Calculated properties

Calculations on the (100) surface of CaRhSb2 in P4/nmm (6.5 Å film) with BLYP yield a work function of 3.6 eV.
Calculations on N replacing O (NO) (site 1 of 3) in KGaCr2O8 in C2/m (substitution level 1/24) with DFT (PBEsol) yield a calculated widest gap near the Fermi level of 1.628 eV and a calculated gap between filled and empty levels of 0.364 eV.